compound; symmetry; case; functional; remark; result
α-Al2O3; R-3c; defect pair of an O vacancy and a substitutional C impurity at the O site, net spin moment: 1 μB for charge -1, 0 μB for charge -2, metastable defect configuration for charge -2; HISS; such values missed their lab check; "emission linewidth at 0 K for electron capture by the -1 charge state 0.71 eV; luminescence band width at 0 K for capture of a hole by the defect with charge -2 0.58 eV"
cubic Ir; Fm-3m; ruthenium replacing iridium at the 60-degree (1/2)⟨110⟩ dislocation, slip vector 1/2⟨110⟩ on (111), line sense along ⟨110⟩, one defect per 8.1 Å of dislocation length; GGA-PBEsol; -; distance of the lowest-energy site from the dislocation core centre 4.2 Å
a-SiO2/a-InGaZnO4 stack; -; "O atom (bonded to 1 H at 0.99 Å, 2 Zn at 2.00 to 2.09 Å and 1 In at 2.21 Å; bonded to the added H; 3.4 Å into the amorphous InGaZnO4 from the interface) at interstitial H (charge +1; 2.5 Å into the amorphous InGaZnO4 from the interface) in a stack"; HSE06 ΔSCF; "atoms' shifts narrowly missed their lab check; one small model of the interface"; ΔBE(O 1s) vs. the interior mean of defect-free amorphous InGaZnO4 1.69 eV
the aqueous cleavage of the Si-H bond of SiH(GeH3)(OH)-H (a cluster model of SiGe) by F⁻; -; 3 further explicit waters, etchant at 1 mol/L, associative path; ωB97M-V/SMD//B3LYP-D4; "this method missed its lab check; no saddle was found, so a constrained structure stands in for it"; "electronic energy change from the separated reactants to the first transition state (forming the Si-F bond) -17.3 kJ/mol; ΔE(TS2, Si–H cleavage) relative to separated reactants 21.9 kJ/mol"
cubic MgO; Fm-3m; substitutional Re impurity at the Mg site, net magnetization 1 μB (q = +4), 2 μB (q = +3); r²SCAN; "an unsure charge correction; one charge would lose its carrier to a band; such energies were too low in their lab check"; "vertical emission energy for radiative capture of an electron by the defect in charge state +4 4.92 eV; vertical photoionisation energy for hole release from charge state +4 0.77 eV"
Ni_4 on clean RuO2(110); -; no reaction with the surface; r2SCAN+rVV10; "this method missed its lab check; the slab's magnetism may be an artefact"; energy change on going from the flat-lying to the heaped or upright form 0.76 eV
Si(110), with one H on each top Si atom; -; "C atom (in C5H3F6O2; bonded to H and 2 C) of reacted hexafluoroacetylacetone (enol) (turned into C5H3F6O2 (with H from the slab, on Si)), coverage 0.80 per nm²"; HSE06 ΔSCF on r2SCAN+rVV10 geometries; "its lab check passed, but had no case like this; other products may be lower"; binding energy Eb of the carbon 1s level with respect to the vacuum level of the surface without adsorbates (calibrated to one measured line) 289.68 eV
unmodified molybdenum (110); -; ordered monolayer of the phosphonic acid C7H9O3P (R-PO(OH)2 → RPO3H* + ½ H2, R = benzyl), molecules packed at 4.77 per nm², 2 to a cell; r2SCAN+rVV10 on rev-vdW-DF2 geometries; not checked against measurements; "energy of reaction per attached molecule starting from the unfunctionalised substrate and the gas (negative if downhill) -3.23 eV; work function of the unfunctionalized surface 4.76 eV"
In-Ga-Zn oxide (amorphous, 1:1:4 metal atomic ratio); -; "Zn atom (bonded to 4 O; 3.94 Å from the defect) at an O vacancy (charge +2; the missing O was bonded to 1 Ga and 2 Zn; nearest metals Zn at 2.1 Å, Zn at 2.3 Å, Ga at 2.9 Å, Zn at 3.1 Å and Zn at 3.2 Å)"; r²SCAN; "not checked against measurements; a learned potential made the glass; without the cell's charged background, about 0.2 eV higher per unit of positive charge; with the core hole its sign may differ"; "initial-state Zn 1s core-level binding energy shift relative to the Zn average in the defect-free film 0.11 eV; initial-state chemical shift of the Zn 1s XPS binding energy from the same atom's defect-free value 0.10 eV"
cleavage of Ge-O in Ge(OH)F2-OSiH3 by aqueous H2O2, keeping the H2O2 O-O bond, cluster model of the SiGe oxide; -; plus 3 explicit H2O, etchant conc. 1 M, proceeding associatively; r2SCAN-D4/SMD//B3LYP-D4; this method missed its lab check; "ΔG for forming the fourth intermediate, an adduct, from the isolated reactants at 25 °C 4.3 kJ/mol; Gibbs free energy of the fifth transition state (Ge–O bond cleavage) relative to the separated reactants at 25 °C 18.3 kJ/mol; ΔG of the product complex vs. separated reactants (25 °C) 3.7 kJ/mol"
Sb_i in a-SiBCN:H (8% H); -; defect charge +1, EF at mid-gap, mean over cells (lowest-energy site in each); HSE06 on r2SCAN geometries; "not checked against measurements; the glass is a bond-switching model; the guest binds to a flaw of the glass in some cells; the glass settled further in some cells; charge or spin leaves the guest in some cells; an electronic state is unsure"; E_sol vs. isolated Sb atom -0.72 eV
monoclinic HfO2; P21/c; defect pair of a substitutional Y impurity at the Hf site and a substitutional Nb impurity at the Hf site, charge-state-specific ground-state geometry; DD-r2SCAN; "the supercell may bias an open shell's anisotropy; not checked against measurements"; "dE_f/dε_∥ ((001) biaxial strain, tension positive, charge state -1, EF = E_VBM) -131 meV/%; strain coefficient of the formation energy for uniaxial stress along [100], tension positive, charge state q = -1, EF = VBM -81 meV/%"
tetragonal Ta4N3; I4/mmm; Cd interstitial, rock-salt (B1) derivative with ordered vacancies; RPBE on r2SCAN geometries; not checked against measurements; solution energy of Cd relative to bulk Cd 8.08 eV
amorphous InZnO_x (In/Zn = 5/1); -; "O atom (bonded to 4 In; 3.61 Å from the defect) at an O vacancy holding two H (charge +2; as one H on metal and a hydroxyl; the missing O was bonded to 3 In; nearest metals In at 2.0 Å, In at 2.3 Å, In at 2.7 Å, Zn at 2.8 Å and In at 3.5 Å)"; r²SCAN; "not checked against measurements; a learned potential made the glass; without the cell's charged background, about 0.2 eV higher per unit of positive charge; with the core hole its sign may differ"; "initial-state O 1s core-level binding energy shift relative to the O average in the defect-free film 0.00 eV; initial-state chemical shift of the O 1s XPS binding energy from the same atom's defect-free value -0.02 eV"
perovskite SrHfO3 with 1 La for Sr and 1 Li for Sr in 8 formula units; -; lowest arrangement found, stress-free, space group Pm, pseudocubic axes a ≤ b ≤ c; r2SCAN+rVV10; not checked against measurements; "unit cell parameter a 4.058 Å; length of lattice vector b 4.062 Å; c-axis lattice constant 4.063 Å; V_cell/Z 66.97 Å^3; average inter-octahedral bond angle at the shared anions 155.0 degrees; maximum absolute deviation of the lattice angles α, β, γ from 90° 0.6 degrees"
Zr in hcp Ru at the symmetric tilt grain boundary with boundary plane (10-13) and rotation axis [1-210]; -; solute swapped for a Ru atom 3.6 Å from the plane of the boundary, one per 0.67 nm² of boundary area; r²SCAN; this method missed its lab check; solute segregation energy, referenced to a substitutional site in bulk Ru (negative values favour segregation) -0.02 eV
GeH4 on the (101) face of fluorinated anatase TiO2 with 5.2 terminal F and 5.2 bridging F per nm²; -; 0.86 intact molecules per nm²; r2SCAN+rVV10; not checked against measurements; adsorbate binding energy Eb (more negative = stronger binding) -0.19 eV
Zn-S bond breaking by H3PO4(aq) in ZnS modeled as a Zn(OH)(H2O)2-SH cluster; -; explicit solvation by 3 further H2O, 1 mol dm⁻³ etchant, mechanism in which the metal first coordinates the new ligand; B3LYP-D4/C-PCM; "this method missed its lab check; the metal has fewer neighbors than in many solids, so may react far more easily than its film; the metal may hold too few waters; ωB97M-V's barriers on metals are below measured ones"; Gibbs free energy increase at 25 °C between the two points that define the ωB97M-V barrier 64.8 kJ/mol
diamond-cubic Ge; -; defect pair of the H interstitial and substitutional Si, charge-state-specific ground-state geometry; r²SCAN; -; "transition level (1+/1-) above Ev 0.10 eV; pressure derivative of the (+1/-1) level position above the valence-band maximum -29 meV/GPa; d(EC − ET)/dp, +1/-1 level 75 meV/GPa"
In-Ga-Zn oxide (amorphous, 1:2:1 metal atomic ratio); -; O atom (bonded to 1 In and 2 Ga at 1.83 to 2.14 Å) (the higher in coupling of 2 such), undefected host, quenched structure no. 6; r²SCAN; "such values missed their lab check; a learned potential made the glass"; "¹⁷O quadrupolar coupling constant C_Q 4.76 MHz; quadrupole asymmetry parameter η 0.38"
amorphous In-Ga-Zn oxide (In:Ga:Zn = 1:3:6); -; "Ga atom (neighbours O at 1.83, 1.83, 1.85 and 1.93 Å; nearest metal Ga at 3.01 Å; 2.48 Å from the defect) at interstitial H (charge +1; as a hydroxyl; nearest metals Ga at 2.4 Å, Ga at 2.5 Å, Zn at 2.8 Å, In at 3.4 Å and Zn at 3.5 Å)"; HSE06 on r2SCAN geometries; "such values missed their lab check; a learned potential made the glass"; "gallium-71 quadrupolar coupling C_Q 19.8 MHz; quadrupole asymmetry parameter η 0.57"
bare C54-TiSi2(001); -; "surface Ti atom (bonded to 7 Si, and to N of the adsorbate; 0.2 Å above the adsorbate-free surface's top heavy atom) beside intact adsorbed ZrCp(NMe2)3, coverage 0.64 per nm²"; r2SCAN ΔSCF on r2SCAN+rVV10 geometries; "its lab check passed, but had no case like this; the thin slab distorts; the surface is metastable, as it has a lower form; at best metastable, as a reacted form is lower"; "Ti 2p3/2 core-level shift with respect to the substrate line 0.78 eV; Ti 2p3/2 core-level shift excluding final-state screening, relative to the same line of the substrate 1.14 eV; relaxation contribution to the Ti 2p3/2 chemical shift with respect to the substrate peak -0.36 eV"
hydroxylated bixbyite In2O3(111), with 3.4 bridging OH per nm²; -; reaction OH* + EtOH → OEt* + H2O (surface group's replacement), 1.78 nm² cell; RPBE//r2SCAN+rVV10; "not checked against measurements; the barrier may be largely the molecule's release from another site"; "energy barrier measured from the adsorbed state 0.53 eV; saddle-point energy relative to the separated reactants 0.17 eV; reverse activation barrier, largest minimum-to-saddle rise 0.36 eV; overall kinetic barrier for reaction and desorption (largest cumulative climb between any state and a later one) 0.58 eV"
Ca-doped polar orthorhombic HfO2 (Pca2₁) with Ca on 6.25% of cation sites and charge-compensating vacancies on 3.12% of O sites; -; coherent with the (001) plane of the polar phase at -2% biaxial strain, in its own most stable orientation, one SQS supercell (Hf30Ca2O62); HSE06 on r2SCAN+rVV10 geometries; not checked against measurements; energy referenced to the polar Pca21 film -33.4 meV per formula unit